Simulation summary

compound, space group, system, functional, electronic DOS in a window of about ±0.4 eV centered on the Fermi energy [states/eV per atom]
HfTa2Nb2C5, "C2/m, No. 12", "Si substitutional on C (next to 1 Hf, 2 Nb and 3 Ta), substitution level 1/15", r2SCAN+SOC, 0.314
SrMg2Au4Al, "R-3m, No. 166", -, vdW-DF-C09, 0.355